monoclinic HfO2 (P21/c), H_i-V_O pair, 3-coordinate O site, mean O–Hf bond length 2.08 Å, spin-only moments 0 μB (charge +1) and 1 μB (charge 0) / HISS (remark: one charge is never the lowest (negative U); from an extrapolated curve; such barriers missed their lab check, and real ones can be far lower) / classical thermal barrier for electron capture from the 1D configuration-coordinate model, starting charge state +1 0.03 eV / electron capture barrier from Marcus theory (initial charge state +1) 0.04 eV
rutile GeO2 (P42/mnm), Ta_Ge defect, spin magnetic moments of 0 and 1 μB in charge states +1 and 0, respectively / HISS (remark: such barriers missed their lab check, and real ones can be far lower) / classical thermal barrier for electron capture from the 1D configuration-coordinate model, starting charge state +1 0.00 eV / electron capture barrier from Marcus theory (initial charge state +1) 0.00 eV
monoclinic Ga2O3, V_O-Ca_Ga pair, with the O site 3-coordinated by Ga (⟨d⟩ = 1.91 Å) and the Ga site 6-coordinated by O (⟨d⟩ = 2.00 Å), net spin moment 1 μ_B at q = 0, 0 μ_B at q = -1, q = -1 metastable / DD-r2SCAN (remark: one charge is never the lowest (negative U); the host also self-traps holes; from an extrapolated curve; such barriers missed their lab check, and real ones can be far lower) / classical hole-capture energy barrier from the crossing of the configuration-coordinate curves, initial charge -1 1.29 eV
zinc blende Si0.5Ge0.5 (F-43m), V_Ge-C_Si pair, atomically ordered alloy, net magnetization 1 μB/cell (q = -1), 0 μB/cell (q = -2) / HSE06 hybrid DFT (remark: the same atoms are lower as another defect; such barriers missed their lab check, and real ones can be far lower) / classical thermal barrier for electron capture from the 1D configuration-coordinate model, starting charge state -1 0.03 eV / electron capture barrier from Marcus theory (initial charge state -1) 0.01 eV / Marcus barrier for hole capture in charge state -2 0.78 eV
α-quartz SiO2, H_i-C_Si pair, spin magnetic moments of 1 and 0 μB in charge states 0 and -1, respectively, metastable in charge state -1 / DD-r2SCAN (remark: it has rearranged away from the named sites; one charge is never the lowest (negative U); such barriers missed their lab check, and real ones can be far lower) / classical thermal barrier for electron capture from the 1D configuration-coordinate model, starting charge state 0 0.02 eV / electron capture barrier from Marcus theory (initial charge state 0) 0.01 eV
β-Si3N4 (P63/m), V_N-C_Si pair, nitrogen site having 3 silicon neighbours, mean distance 1.74 Å, excess of spin-up over spin-down worth 1 μB at charge -2 and 0 μB at charge -3, charge -2 relaxed to a metastable form / r2SCAN meta-GGA (remark: it has rearranged away from the named sites; the same atoms are lower as another defect; from an extrapolated curve; such barriers missed their lab check, and real ones can be far lower) / classical hole-capture energy barrier from the crossing of the configuration-coordinate curves, initial charge -3 1.08 eV
rutile (TiO2), Hg_Ti defect, spin magnetic moments of 1 and 0 μB in charge states +1 and 0, respectively / r2SCAN meta-GGA (remark: one charge is never the lowest (negative U); depends on the cell's size; such barriers missed their lab check, and real ones can be far lower) / classical thermal barrier for electron capture from the 1D configuration-coordinate model, starting charge state +1 0.40 eV
HfZrO4 (Pc), N on O's site, on the O site with 2 Hf + 1 Zr neighbours at a mean 2.11 Å, net spin 1 μB at charge 0 and 0 μB at charge -1, in a metastable form at charge -1 / DD-r2SCAN (remark: one charge is never the lowest (negative U); the host also self-traps holes; from an extrapolated curve; such barriers missed their lab check, and real ones can be far lower) / classical hole-capture energy barrier from the crossing of the configuration-coordinate curves, initial charge -1 0.47 eV
zinc-blende GaAs (F-43m), As on Ga's site next to a vacancy of Ga, net spin 0 μB at charge -1 and 1 μB at charge -2 / HSE06 hybrid DFT (remark: such barriers missed their lab check, and real ones can be far lower) / classical thermal barrier for electron capture from the 1D configuration-coordinate model, starting charge state -1 0.00 eV / electron capture barrier from Marcus theory (initial charge state -1) 0.00 eV / Marcus barrier for hole capture in charge state -2 1.86 eV
diamond (C), V_C-As_C pair, spin magnetic moments of 2 and 1 μB in charge states +1 and 0, respectively / HSE06 hybrid DFT (remark: the carrier changes its orbital on the way; such barriers missed their lab check, and real ones can be far lower) / classical hole-capture energy barrier from the crossing of the configuration-coordinate curves, initial charge 0 0.74 eV / Marcus barrier for hole capture in charge state 0 0.67 eV
Si, N_i-C_Si pair, spin magnetic moments of 1 and 0 μB in charge states 0 and -1, respectively / DD-r2SCAN (remark: such barriers missed their lab check, and real ones can be far lower) / classical thermal barrier for electron capture from the 1D configuration-coordinate model, starting charge state 0 0.00 eV / electron capture barrier from Marcus theory (initial charge state 0) 0.00 eV / Marcus barrier for hole capture in charge state -1 1.05 eV
Ga1 In1 O4 Zn1 (P2/m), W_In-Hf_In pair, with cation order, pair on In (6×O, ⟨d⟩ = 2.19 Å) and In (6×O, ⟨d⟩ = 2.19 Å), m = 1 μB (q = +3), 2 μB (q = +2), metastable structure for q = +3 / HSE06 hybrid DFT (remark: the pair isn't bound at some charges; such barriers missed their lab check, and real ones can be far lower) / classical thermal barrier for electron capture from the 1D configuration-coordinate model, starting charge state +3 0.01 eV / electron capture barrier from Marcus theory (initial charge state +3) 0.01 eV / classical hole-capture energy barrier from the crossing of the configuration-coordinate curves, initial charge +2 0.63 eV / Marcus barrier for hole capture in charge state +2 0.54 eV